{"compound": "nickel platinum selenide Ni2PtSe4", "space_group": "Fd-3m", "method": "DFT-r2SCAN", "DOS at EF [per eV per atom]": 0.48}
{"compound": "intermetallic Sr11Zn4In9", "space_group": "Cmmm", "method": "DFT-r2SCAN", "computed Eg [eV]": 0.00}
{"compound": "intermetallic Ir7Zn", "space_group": "Fm-3m", "method": "DFT-r2SCAN", "real part of the dielectric function at 633 nm": -23, "ε2 at 633 nm": 30}
{"compound": "LiInSi2O6 pyroxene", "method": "DFT-r2SCAN", "O 2p orbital occupancy per atom": 5.1, "mean energy of the filled oxygen 2p states measured from the valence band edge [eV]": -2.32}
{"compound": "InSb3(PO4)6", "space_group": "Pc", "method": "DFT-r2SCAN", "EFG Vzz (In) [×10²¹ V/m²]": -4.35, "EFG asymmetry parameter η at the In site": 0.87, "modulus of the indium nuclear quadrupole coupling e²Qq/h [MHz]": 81.2, "highest zero-field quadrupole resonance frequency of the In nuclei [MHz]": 12.7}
{"compound": "lithium bismuth uranium sulfide LiBiUS4", "space_group": "Imma", "method": "DFT-HSE06", "computed Eg [eV]": 2.43}
{"compound": "Th3Al2C2", "space_group": "I4/mmm", "method": "DFT-r2SCAN", "absorptive part of the interband relative permittivity at 3 eV": 14, "absorptive part of the interband relative permittivity at 5 eV": 6.7}
{"compound": "francium neptunium chloride Fr2NpCl6", "space_group": "Fm-3m", "method": "r²SCAN+rVV10", "Np spin moment magnitude (with SOC) [μB]": 2.72, "net spin magnetisation including spin-orbit coupling [μB per formula unit]": 2.87}
{"compound": "intermetallic Co3AuAl4", "space_group": "P4/mmm", "method": "DFT-r2SCAN", "absorptive part of the interband relative permittivity at 3 eV": 12, "absorptive part of the interband relative permittivity at 5 eV": 9.3}
{"compound": "Y3PtGa3Sn2", "space_group": "P-62m", "method": "DFT-r2SCAN", "absorptive part of the interband relative permittivity at 0.5 eV": 30, "absorptive part of the interband relative permittivity at 0.75 eV": 19, "absorptive part of the interband relative permittivity at 1 eV": 14, "absorptive part of the interband relative permittivity at 1.25 eV": 18, "absorptive part of the interband relative permittivity at 1.5 eV": 25, "absorptive part of the interband relative permittivity at 2 eV": 25}
{"compound": "lanthanum platinum copper phosphide La2Pt3CuP4", "space_group": "P-4m2", "method": "DFT-r2SCAN", "intraband plasma frequency [eV]": 3.38, "rms Fermi velocity ⟨v_F²⟩^(1/2) [×10⁵ m/s]": 5.47, "ρ·λ [×10⁻¹⁶ Ω m²]": 25.4, "min. plasma freq. [eV]": 2.18, "maximum plasma frequency [eV]": 3.84, "ρλ product along the best axis [×10⁻¹⁶ Ω m²]": 20.0}
{"compound": "BaSr3Au", "space_group": "Pm-3m", "method": "DFT-r2SCAN", "DOS at EF with SOC [per eV per atom]": 0.91}
{"compound": "Rb2PtI4Cl2", "space_group": "C2/m", "method": "r²SCAN+rVV10 shifted to the HSE06 gap", "long-wavelength refractive index": 2.26, "electronic contribution to the dielectric constant": 5.11, "589 nm refractive index": 2.74, "static electronic birefringence": 0.377, "birefringence value (Δn) at λ = 589 nm": 0.920, "direct-transition absorption onset at α = 1 × 10⁴ cm⁻¹ [eV]": 2.03}
{"compound": "scandium manganese phosphide ScMnP", "space_group": "P-62m", "method": "DFT-r2SCAN", "average Bader charge of Sc [e]": 1.51, "average Bader charge of Mn [e]": 0.28, "average Bader charge of P [e]": -1.79}
{"compound": "CaFeTeO6", "space_group": "P312", "method": "r²SCAN+U", "magnetic moment per atom [μB/atom]": 0.44}
{"compound": "C13H15N2O5PS", "space_group": "P-1", "method": "r²SCAN+rVV10 shifted to the HSE06 gap", "direct-transition absorption onset at α = 1 × 10⁴ cm⁻¹ [eV]": 4.09, "computed absorption onset energy minus bandgap [eV]": 0.15, "direct-transition absorption onset at α = 10 × 10⁴ cm⁻¹ [eV]": 4.16, "α_dir(589 nm) [per μm]": 0.00, "η_max of an ideal 0.5 μm thick solar cell (direct transitions only) [%]": 0.0}
{"compound": "C6H10N2O4", "space_group": "Ibam", "method": "r²SCAN+rVV10 shifted to the HSE06 gap", "long-wavelength refractive index": 1.94, "electronic contribution to the dielectric constant": 3.75, "589 nm refractive index": 2.13, "static electronic birefringence": 0.521, "birefringence value (Δn) at λ = 589 nm": 0.526, "direct-transition absorption onset at α = 1 × 10⁴ cm⁻¹ [eV]": 2.40}
{"compound": "La4GaSeS2", "space_group": "P2/m", "method": "r²SCAN+rVV10", "shortest La–S bond length [Å]": 2.97, "shortest La–Ga bond length [Å]": 3.03, "shortest La–Se bond length [Å]": 3.06}
{"compound": "magnesium ruthenium phosphide MgRu6P4", "space_group": "P-6m2", "method": "DFT-r2SCAN", "Ru 4d partial density of states at the Fermi level per eV per Ru atom": 0.55, "P 3p partial density of states at the Fermi level per eV per P atom": 0.12}
{"compound": "TiPd3In2", "space_group": "P4/mmm", "method": "DFT-r2SCAN", "lightness (L*)": 79, "CIE 1976 a* coordinate": 1, "yellowness (b*)": 8, "C*": 8}
{"compound": "intermetallic W2Rh3Ir3", "space_group": "Amm2", "method": "DFT-r2SCAN", "W 5d orbital occupancy per atom": 4.8, "EF-referenced center of mass of the occupied W 5d partial DOS [eV]": -3.83, "Rh 4d orbital occupancy per atom": 8.2, "EF-referenced center of mass of the occupied Rh 4d partial DOS [eV]": -3.56, "Ir 5d orbital occupancy per atom": 7.8, "EF-referenced center of mass of the occupied Ir 5d partial DOS [eV]": -4.10}
{"compound": "Ti4AlC2Se", "space_group": "P-6m2", "method": "DFT-r2SCAN", "lightness (L*)": 73, "CIE 1976 a* coordinate": 0.00, "yellowness (b*)": 4, "C*": 4}
{"compound": "cesium thallium titanium chloride Cs2TlTiCl6", "space_group": "P-1", "method": "r²SCAN+U+rVV10", "magnetic moment per atom [μB/atom]": 0.10}
{"compound": "intermetallic Y11Sn10", "space_group": "I4/mmm", "method": "DFT-r2SCAN", "⟨V_Bader⟩(Y) [Å³]": 18.1, "⟨V_Bader⟩(Sn) [Å³]": 38.0}
{"compound": "bismuth magnesium manganese oxide BiMgMn2O6", "space_group": "R3", "method": "r²SCAN+U", "E_f [eV atom⁻¹]": -1.96}
{"compound": "intermetallic Ti5WCo4", "space_group": "P4/mmm", "method": "DFT-r2SCAN", "magnetic moment per atom [μB/atom]": 0.30}
{"compound": "palladium gold telluride Pd7AuTe2", "space_group": "I4/mmm", "method": "DFT-r2SCAN", "E_f [eV atom⁻¹]": -0.20}
{"compound": "intermetallic Ca3Ru2Ga9", "space_group": "Immm", "method": "DFT-r2SCAN", "elastic stiffness constant C44 [GPa]": 45.7, "elastic stiffness constant C55 [GPa]": 67.7, "elastic stiffness constant C66 [GPa]": 57.1}
{"compound": "cerium cobalt gallium germanide Ce2CoGa9Ge2", "space_group": "P4/nmm", "method": "DFT-r2SCAN", "shortest Co–Ga bond length [Å]": 2.45, "shortest Ga–Ge bond length [Å]": 2.45, "minimum Ga–Ga interatomic distance [Å]": 2.54, "shortest Ce–Ge bond length [Å]": 2.98}
{"compound": "Ag5PSe4Cl2", "space_group": "Amm2", "method": "DFT-r2SCAN", "shortest P–Se bond length [Å]": 2.23, "shortest Ag–Se bond length [Å]": 2.60, "shortest Ag–Cl bond length [Å]": 2.62}
{"compound": "potassium lithium chromium chloride K2LiCrCl6", "space_group": "P-3m1", "method": "r²SCAN+U+rVV10", "V/N [A^3/atom]": 23.6}
{"compound": "ytterbium iron oxide Yb2Fe2O7", "space_group": "Fd-3m", "method": "r²SCAN+U", "computed energy gap including spin-orbit interaction [eV]": 0.00}